Calculated properties

zinc rhodium nickel carbide ZnRh2NiC (P4/mmm) | HSE06 | formation energy -0.24 eV per atom
Rb4K2OTe2 (I4/mmm) | PBEsol | mean electronic relative permittivity 4.389 | long-wavelength refractive index (mean over directions) 2.095
gallium aluminum nitride GaAl4N5 (Imm2), +0.5% uniaxial strain along [100] | PET-OMAD-S (machine-learned potential) | volume 10.7 Å³ per atom
InAsSSe3 (P1) | evGW0@r²SCAN | computed band gap 1.96 eV
ZrSe2 (zirconium(IV) selenide) (R-3m) | rVV10 (remark: without LO-TO splitting) | highest zone-center phonon 232 cm⁻¹
yttrium molybdenum nitride YMoN3 (Ama2), -0.75% biaxial strain in the (010) plane | r2SCAN | energy relative to the unstrained cell 1.290 meV/atom | mean in-plane stress, positive in tension -1.888 GPa
SrAg2GeS3Se (P1) | PBEsol | lattice constant a 6.142 Å | lattice constant b 6.171 Å | lattice constant c 6.178 Å | density 5.094 g/cm³ | mean distance to the nearest neighbour 2.417 Å | mean distance from Ag to its 5 nearest neighbours 2.673 Å
intermetallic CdIr3 (Imm2) | r2SCAN | volume 15.2 Å³ per atom